Computed values

According to PBE, orthorhombic NaLuTi2O6 (Amm2) (remark: doubtful) has an electron effective mass m* of 1.90 m₀.

According to PET-MAD-S 1.6 (machine-learned potential), PbZnSSe (P3m1) has a ΔHf of -0.7 eV per atom.